Computed values

The etch step (*Si)2(*SiF)Si• + NF3(g) → (*Si)2(*SiF)SiF + NF2(g) (the dangling bond taking F from NF3) on Si(100)-(2×1), with one F on each dimer atom (1.18 nm² cell) was studied in RPBE//r2SCAN+rVV10 (remark: r2SCAN+rVV10 missed its lab check on barriers; semilocal DFT tends to lower or remove radicals' barriers), where its activation barrier (from the adsorbed state) equals -0.02 eV, its transition-state energy (relative to the separated reactants) equals 0.19 eV, its reverse barrier (from the adsorbed products) equals 3.01 eV and its overall barrier (largest rise from any state to a later one, desorption included) equals 0.20 eV.